At the r²SCAN level, the (11-20) LiNbO3-type magnesium titanium trioxide surface [R3c, rhombohedral] (outermost layer O, subsurface O and O) shows a surface energy of 1.6 J/m2. At the r²SCAN level, the (010) double perovskite LiSm2OsO6 surface (outermost layer O, subsurface O) shows a surface energy of 1.4 J/m2. At the r2SCAN+rVV10 level, the (001) tetragonal BaAu2Se2 surface [I41/amd, tetragonal] (outermost layer Se, subsurface a half layer of Ba and 2 Au) shows a surface energy of 0.6 J/m2. According to r2SCAN+rVV10, the (210) cubic Cd3BeSe4 surface [P-43m, cubic] (outermost layer a half layer of Cd, subsurface Se) has a surface energy of 0.8 J/m2. According to r²SCAN, the (11-20) trigonal ScRh3Ga2 surface [P-3m1, trigonal] (outermost layer ScRh3Ga2, subsurface ScRh3Ga2) has a surface energy of 1.7 J/m2. According to r²SCAN, the (103) surface of LaFe2P2 [I4/mmm] (ending in Fe over P) has a surface energy of 1.0 J/m2. At the r²SCAN level, the (110) surface of ScGa [Cmcm] (ending in Ga over Sc) shows a surface energy of 1.7 J/m2. According to r²SCAN, the (100) beta-dialuminium titanium pentaoxide surface (outermost layer Al2TiO5, subsurface Al2TiO5) has a surface energy of 1.4 J/m2.